First-principles data

| Compound | Symmetry | Theory | E<sub>form</sub> [eV/atom] |
|---|---|---|---|
| InB<sub>4</sub>P<sub>3</sub>As<sub>2</sub> | I-4m2, tetragonal | hybrid DFT (HSE06) | -0.18 |
| AlLiGe | F-43m, cubic | DFT-LDA | -0.33 |